First-principles data

[r2SCAN+rVV10] boron thiophosphate (I-4): mass density = 2.52 g/cm^3, signed distance to the hull of all other phases (positive above) = -28 meV per atom, E_coh per atom = 4.05 eV atom⁻¹; vs experiment: BPS4 (α, orthorhombic, I222): density = 2.12 g/cm³ (calculated from measured lattice parameters, X-ray)
[DFT-r2SCAN] CrMnK2O4 (I-4): ΔHf = -2.00 eV atom⁻¹